First-principles data

According to TASK, Ge3Si3N8 (R3) (ε_[0001] = +1.5%, uniaxial) has a calculated smallest valence-to-conduction band gap at the same k-point of 4.462 eV.

According to HSE06, HgSiS (P3m1) has a calculated smallest valence-to-conduction band gap at the same k-point of 1.341 eV.

At the r²SCAN+rVV10 level, ZnMg3CsPAs2 (Pmm2) (ε_biax = -1% in the (010) plane) shows a calculated smallest valence-to-conduction band gap at the same k-point of 1.319 eV.

According to r²SCAN+D3(BJ), C16H10ZnN4S4 (C2) has a calculated smallest valence-to-conduction band gap at the same k-point of 2.984 eV.